We ran r²SCAN on InLaS3 in Pnma and found that its density is 5.23 g/cm³, its energy above competing phases is 20 meV/atom and its cohesive energy is 4.67 eV/atom. Experiment gives InLaS3 (orthorhombic, Pbam) a density of 4.65 g/cm³ (directly measured density).

When AlGaMgO4 in P4122 is calculated with r²SCAN, the density is 4.56 g/cm³, the energy above competing phases is -17 meV/atom and the cohesive energy is 5.62 eV/atom.

When ScK3Sb2 in Ibam is calculated with r²SCAN+rVV10, the density is 2.87 g/cm³, the energy above competing phases is -27 meV/atom and the cohesive energy is 2.87 eV/atom.

When In4CdSb4Te in P1 is calculated with r²SCAN+rVV10, the density is 5.66 g/cm³, the energy above competing phases is 30 meV/atom and the cohesive energy is 2.78 eV/atom.